Computed values

Q: What does RPBE//rev-vdW-DF2 give for SiCl2* on Co/Si-terminated CoSi(100) precovered with 10.2 O*/nm² (periodic surface cell of 1.17 square nanometres) (remark: the same calculation in rev-vdW-DF2 missed its lab check on clean surfaces; the surface itself rearranges; the layer rearranges into a lower form than its reference; the layer has a lower arrangement that the search missed; may include a further rebuilding of the surface)?
A: The ΔE_ads (negative for stable adsorption) is -1.03 eV and the ΔE_ads relative to the clean surface (positive = weaker adsorption) is 0.53 eV.

Task: estimate the HSE06 (relaxed in HSE06) result for interstitial H in amorphous InGaZnO4 of low density (5.24 g/cm³) (168-atom sample no. 4, Fermi level at the conduction band minimum, against ½H2) (remark: a learned potential made the glass; not checked against measurements).
Answer: formation energy of the energetically most favourable site, charge +1 -0.94 eV, energy of formation at the most favourable site (charge -1, only the hydride included at -1) 0.38 eV and E_form at the most stable site (OH beside 2 trapped e⁻, q = -1) -0.44 eV

Q: What does PBEsol on r2SCAN+rVV10 geometries give for Hf_Al substitutional defect at the 180° DW on (10-10) in wz-AlN (zigzag IDB* kept flat while moving past a defect of charge +1, one per 94 Å² of wall, crystal biaxially strained by +4% in the basal plane) (remark: not checked against measurements)?
A: The ΔE‡ for motion of the undefected domain wall, same area of wall is 1.765 eV.

Task: estimate the transition-state theory with Eckart tunneling on ωB97M-V//ωB97X-D3(BJ) result for the gas-phase reaction WCl5 + SiH(OSiH3)3 → WHCl4 + SiCl(OSiH3)3 (second reactant: a molecular model of a hydride; surface modeled: silica) (remark: not checked against measurements; strong spin-orbit coupling is left out).
Answer: log10 of the fraction of collisions leading to reaction at 100 °C (high-pressure limit) -12.0, log10 of the fraction of collisions leading to reaction at 200 °C (high-pressure limit) -10.8, log10 of the fraction of collisions leading to reaction at 300 °C (high-pressure limit) -10.0 and log10 of the fraction of collisions leading to reaction at 400 °C (high-pressure limit) -9.4

Q: What does r2SCAN+rVV10 give for MoOCl4 adsorbed on O-precovered Ru(0001) (θ = 0.25 ML, hcp hollows, 2×2 structure) (1.01 nm² periodic slab model) (remark: not checked against measurements)?
A: The adsorption energy of the intact molecule, negative when bound is -3.51 eV.

Q: What does PBEsol on r2SCAN+rVV10 geometries give for an antipolar o-HfO2 (100) film (Pbca, freestanding, 6 cation layers thick) (hkl in the 10.0 × 5.2 × 5.0 Å cell setting, 3 H2O/26 Å² adsorbed on each face) (remark: not checked against measurements; some molecules are loosely bound and turn easily; sensitive to the arrangement of H)?
A: The magnitude of the vacuum potential step across the slab is 0.00 eV.

Task: estimate the r2SCAN+rVV10 result for Be-doped wurtzite ZnO with Be on 16.7% of cation sites (unstressed, one Zn40Be8O48 SQS, uniform polarity inversion across the flat-layer hexagonal state).
Answer: volume per cation site at the transition state 21.25 Å3, saddle-point c/a ratio 1.412 and calculated bandgap energy (at the transition state) 1.92 eV

Task: estimate the r2SCAN+rVV10 result for PhSH adsorbed on bare TiN(100) (adsorbed as the whole molecule, 0.86 per square nanometre).
Answer: shortest adsorbate–surface S–Ti distance 2.71 Å